r²SCAN+rVV10//rev-vdW-DF2 predicts that the elementary step C₂H₅* + * → CH₃* + CH₂* on Ir(111) (remark: the same calculation in rev-vdW-DF2 missed its lab check) has a reaction barrier measured from the adsorbed reactant of 1.41 eV.
RPBE//rev-vdW-DF2 gives the H-elimination step cyclo[CH₂CH₂CH₂CH₂CH₂]* → cyclo[CH₂CH₂CH₂CH₂CH]* + H* on a CoAl(110) slab with Al/Co termination (remark: the reactant is unbound in this method, so this means little) a reaction barrier measured from the adsorbed reactant of 0.83 eV.
rev-vdW-DF2 predicts that the surface reaction CF₃C(O)O_ads → CF₂C(O)O_ads + F_ads on single-crystal Rh(211) (remark: this method missed its lab check) has a reaction barrier measured from the adsorbed reactant of 1.33 eV.
rev-vdW-DF2 gives the reaction Ru(Me-amd)* → Ru* + Me-amd* on Ru(10-11) (Me-amd: N,N'-dimethylacetamidinate) (remark: this method missed its lab check) a reaction barrier measured from the adsorbed reactant of 0.44 eV.
r²SCAN+rVV10//rev-vdW-DF2 gives the reaction AlH2(Me-amd)* → AlH(Me-amd)* + H* on Al/Ni-terminated NiAl(110) (Me-amd: N,N'-dimethylacetamidinate) (remark: the same calculation in rev-vdW-DF2 missed its lab check) a reaction barrier measured from the adsorbed reactant of 0.05 eV and an Ea,app (from the gas-phase reactant) of -2.57 eV.
rev-vdW-DF2 gives the reaction Al(N(CH3)2)2(acac)* → Al(N(CH3)2)2* + acac* on Al-terminated RuAl(100) (acac: acetylacetonate) (remark: this method missed its lab check) a reaction barrier measured from the adsorbed reactant of 1.73 eV and an Ea,app (from the gas-phase reactant) of -1.66 eV.
r²SCAN+rVV10//rev-vdW-DF2 gives the decomposition of adsorbed SiH₂N(C(CH₃)(NCH₃))(CH₃) to adsorbed Me-amd and SiH₂ on Si-terminated IrSi(011) (lattice parameters b < a < c) (Me-amd: N,N'-dimethylacetamidinate) (remark: the same calculation in rev-vdW-DF2 missed its lab check) a reaction barrier measured from the adsorbed reactant of 0.50 eV.
optB88-vdW//rev-vdW-DF2 gives the reaction CH3CCHC* → CH2CCHC* + H* on Co/Si-terminated CoSi2(110) (remark: the same calculation in rev-vdW-DF2 missed its lab check) a reaction barrier measured from the adsorbed reactant of 0.63 eV.
RPBE//rev-vdW-DF2 gives the reaction Al(N(CH3)2)3I* → Al(N(CH3)2)3* + I* on Al-terminated θ-CuAl2(001) a reaction barrier measured from the adsorbed reactant of 0.56 eV.
rev-vdW-DF2 predicts that the reaction Mo((CH3)3CN)2(N(CH3)2)2* → Mo((CH3)3CN)2(N(CH3)2)* + N(CH3)2* on Mo(111) (remark: this method missed its lab check) has a reaction barrier measured from the adsorbed reactant of 0.18 eV and an Ea,app (from the gas-phase reactant) of -4.60 eV.
optB88-vdW//rev-vdW-DF2 gives the reaction Si(CH3)(N(C(CH3)(NCH(CH3)2))(CH(CH3)2))* → iPr-amd* + SiCH3* on Cu(111) (iPr-amd: N,N'-diisopropylacetamidinate) (remark: the same calculation in rev-vdW-DF2 missed its lab check) a reaction barrier measured from the adsorbed reactant of 0.54 eV.
optB88-vdW//rev-vdW-DF2 gives the surface reaction W(CH₃)₆_ads → W(CH₂)(CH₃)₅_ads + H_ads on single-crystal W(110) (remark: the same calculation in rev-vdW-DF2 missed its lab check; a reactant or product has no intact minimum) a reaction barrier measured from the adsorbed reactant of 0.47 eV and an Ea,app (from the gas-phase reactant) of -0.41 eV.
r²SCAN+rVV10//rev-vdW-DF2 gives the decomposition of adsorbed Mo(HBr)(NH₂) to adsorbed Mo(NH₂) and HBr over the Mo/N-terminated (001) surface of β-Mo₂N (remark: the same calculation in rev-vdW-DF2 missed its lab check) a reaction barrier measured from the adsorbed reactant of 0.37 eV.
r²SCAN+rVV10//rev-vdW-DF2 gives the elementary step CH₂NH₂* + * → CH₂* + NH₂* on Ni(111) (remark: the same calculation in rev-vdW-DF2 missed its lab check) a reaction barrier measured from the adsorbed reactant of 1.02 eV.
r²SCAN+rVV10//rev-vdW-DF2 predicts that the reaction HCO* → CH* + O* on N-terminated ε-TaN(10-11) (remark: the same calculation in rev-vdW-DF2 missed its lab check) has a reaction barrier measured from the adsorbed reactant of 1.26 eV.
optB88-vdW//rev-vdW-DF2 gives SiHI* -> SiH* + I* on δ-Ni₂Si(100) with Ni termination, in the b < a < c setting (remark: the same calculation in rev-vdW-DF2 missed its lab check) a reaction barrier measured from the adsorbed reactant of 0.36 eV.
r²SCAN+rVV10//rev-vdW-DF2 predicts that cyclo[CH₂CH₂CH₂CH₂CH]* → cyclo[CH₂CH₂CH₂CHCH]* + H* on Ru/Si-terminated CsCl-type RuSi(110) (remark: the same calculation in rev-vdW-DF2 missed its lab check) has a reaction barrier measured from the adsorbed reactant of 0.59 eV.
optB88-vdW//rev-vdW-DF2 predicts that surface decomposition of SiBrI₃* to SiI₃* + Br* on the Si termination of NbSi₂(101̄2) (remark: the same calculation in rev-vdW-DF2 missed its lab check; the path may rise further; it probably has a faster way to split; only an estimate, as no saddle converged; further bonds break past the saddle) has a reaction barrier measured from the adsorbed reactant of 0.16 eV and an Ea,app (from the gas-phase reactant) of -0.77 eV.
RPBE//rev-vdW-DF2 predicts that the SiHCH₂CHCH₂* → CH₂CHCH₂* + SiH* reaction on silicon-terminated PtSi(011) (axes b < a < c) (remark: the saddle has no imaginary mode on a rigid slab) has a reaction barrier measured from the adsorbed reactant of 0.50 eV.
optB88-vdW//rev-vdW-DF2 gives the CHCCHCHC* → CCHCHC* + CH* reaction on aluminum-terminated γ-TiAl(110) (remark: the same calculation in rev-vdW-DF2 missed its lab check) a reaction barrier measured from the adsorbed reactant of 0.46 eV.
RPBE//rev-vdW-DF2 gives surface decomposition of CH₃CHCH* to CH₃CCH* + H* on the Al termination of Al₃Ti(110) a reaction barrier measured from the adsorbed reactant of 0.90 eV.
r²SCAN+rVV10//rev-vdW-DF2 gives the elementary step CH₃C(C)CH* + * → CH₃CC* + CH* on Si-terminated TaSi₂(101̄2) (remark: the same calculation in rev-vdW-DF2 missed its lab check) a reaction barrier measured from the adsorbed reactant of 1.70 eV.
r²SCAN+rVV10//rev-vdW-DF2 gives the reaction SiCl2SiCl3* → SiCl3* + SiCl2* on Si-terminated C49-TiSi2(021) (axes a < c < b) (remark: the same calculation in rev-vdW-DF2 missed its lab check) a reaction barrier measured from the adsorbed reactant of 0.75 eV.
RPBE//rev-vdW-DF2 predicts that CH₃OH* → CH₃* + OH* on Al/Sc-terminated Al₃Sc(111) has a reaction barrier measured from the adsorbed reactant of 1.19 eV and an Ea,app (from the gas-phase reactant) of 0.78 eV.
optB88-vdW//rev-vdW-DF2 gives the elementary step COOH* → CO₂* + H* at the Co/Si-terminated (100) surface of CoSi (remark: the same calculation in rev-vdW-DF2 missed its lab check) a reaction barrier measured from the adsorbed reactant of 1.23 eV.
optB88-vdW//rev-vdW-DF2 gives cyclo[CH(SiI₃)CHCHCHCH]* → (Cp)* + SiI₃* on RhSi(011) (Si termination, structure type MnP, b < a < c) (remark: the same calculation in rev-vdW-DF2 missed its lab check; a reactant or product has no intact minimum) a reaction barrier measured from the adsorbed reactant of 1.03 eV and an Ea,app (from the gas-phase reactant) of -0.94 eV.
r²SCAN+rVV10//rev-vdW-DF2 predicts that the reaction Ti(N(CH3)2)2Cp(NH)* → Ti(HN(CH3)2)(N(CH3)2)CpN* on N/Ti-terminated TiN(100) (remark: the same calculation in rev-vdW-DF2 missed its lab check; a much lower path may exist) has a reaction barrier measured from the adsorbed reactant of 2.31 eV.
rev-vdW-DF2 gives the dissociation of an adsorbed C6 chain into CCCC* and C2* on the Al/Rh-terminated RhAl(110) surface (chain-C6: a chain of bare carbon atoms) (remark: this method missed its lab check) a reaction barrier measured from the adsorbed reactant of 1.77 eV.
RPBE//rev-vdW-DF2 predicts that the reaction Hf(NH2)Cl2* → HfCl2* + NH2* on Hf/N-terminated HfN(100) has a reaction barrier measured from the adsorbed reactant of 0.92 eV.
RPBE//rev-vdW-DF2 predicts that the decomposition of CH₃NCH* into CH₂NCH* and H* over Ni/Si-terminated NiSi(010) (lattice constants ordered b < a < c) has a reaction barrier measured from the adsorbed reactant of 0.94 eV.
RPBE//rev-vdW-DF2 gives Ir–ligand bond breaking in Ir(CH₃CH(CH₂)CH₃)F₅* to produce IrF₅* + CH₃CH(CH₂)CH₃* on the Al/Ir-terminated IrAl(110) slab (remark: a bond is so stretched that an adsorbate may be little more than its pieces; the barrier may be far too high, as the path may not begin at the reactant's lowest pose; only an estimate, as no saddle converged) a reaction barrier measured from the adsorbed reactant of 0.78 eV.
optB88-vdW//rev-vdW-DF2 predicts that the reaction Mo((CH3)3CN)(N(CH3)2)2* → Mo(N(CH3)2)2* + (CH3)3CN* on Si-terminated tetragonal MoSi2(112) (remark: the same calculation in rev-vdW-DF2 missed its lab check; the barrier may be far too high, as the path may not begin at the reactant's lowest pose) has a reaction barrier measured from the adsorbed reactant of 0.95 eV.